monoclinic Rb₂MgUTe₄ [#10] by r2SCAN+rVV10 -> minimum Mg–Te interatomic distance 3.02 Å, minimum U–Te interatomic distance 3.06 Å, minimum Rb–Te interatomic distance 3.58 Å
triclinic Rb₂CaPu₃O₁₂ [#2] by r2SCAN+U -> minimum Pu–O interatomic distance 1.78 Å, minimum Ca–O interatomic distance 2.30 Å, minimum Rb–O interatomic distance 2.95 Å
cubic Hf₆Pd₇Al₁₆ [#225] by r2SCAN -> minimum Pd–Al interatomic distance 2.51 Å, minimum Hf–Al interatomic distance 2.90 Å
rhombohedral RbCd₄As₂P [#166] by r2SCAN+rVV10 -> minimum Cd–As interatomic distance 2.64 Å, minimum Cd–P interatomic distance 2.78 Å, minimum Rb–As interatomic distance 3.49 Å
orthorhombic CaAgPaS₄ [#74] by r2SCAN+rVV10 -> minimum Ag–S interatomic distance 2.54 Å, minimum Pa–S interatomic distance 2.58 Å, minimum Ca–S interatomic distance 2.78 Å
orthorhombic LaCuGaAl₂ [#44] by r2SCAN -> minimum Cu–Al interatomic distance 2.43 Å, minimum Cu–Ga interatomic distance 2.48 Å, minimum La–Al interatomic distance 3.20 Å
ErCo4B4 [P42/nmc] by r2SCAN -> shortest B–B distance 1.75 Å, minimum Co–B interatomic distance 2.03 Å, minimum Er–Co interatomic distance 2.80 Å
cubic LiPd₆Pt [#225] by r2SCAN -> minimum Li–Pd interatomic distance 2.74 Å, minimum Pd–Pt interatomic distance 2.74 Å
rhombohedral Rb₄PrAc₃O₈ [#166] by r2SCAN -> minimum Pr–O interatomic distance 2.48 Å, minimum Ac–O interatomic distance 2.53 Å, minimum Rb–O interatomic distance 3.01 Å
monoclinic K₂PbSeS [#11] by r2SCAN+rVV10 -> minimum Pb–S interatomic distance 2.55 Å, minimum Pb–Se interatomic distance 2.88 Å, minimum K–S interatomic distance 3.06 Å
monoclinic Sr₃CoRhO₆ [#15] by r2SCAN+U -> minimum Rh–O interatomic distance 1.99 Å, minimum Co–O interatomic distance 2.07 Å, minimum Sr–O interatomic distance 2.46 Å
monoclinic Al₂TeSeCl₂ [#8] by r2SCAN+rVV10 -> minimum Al–Cl interatomic distance 2.11 Å, minimum Al–Se interatomic distance 2.46 Å, minimum Al–Te interatomic distance 2.62 Å